Calculated properties

Q: What does MS-B86bl give for IrRuCo<sub>2</sub>Ni<sub>4</sub>Al<sub>8</sub> (Fmm2, No. 42)?
A: The spin polarization P close to the Fermi level is -4.57 %.

Task: estimate the r2SCAN result for Ba2EuTaO6 (I4/m).
Answer: spin polarization P close to the Fermi level 100 %

Q: What does PBEsol give for a (110) slab of MnNi<sub>2</sub>Ga<sub>3</sub> (P4/mmm, No. 123) (film thickness 7.7 Å)?
A: The spin polarization P close to the Fermi level is -8.64 % and the highest spin magnetic moment among all atomic sites is 3.184 μB.

Task: estimate the HSE06 result for EuZn<sub>2</sub>Ga<sub>2</sub> (P4/nmm, No. 129).
Answer: spin polarization P close to the Fermi level 6.46 % and highest spin magnetic moment among all atomic sites 6.932 μB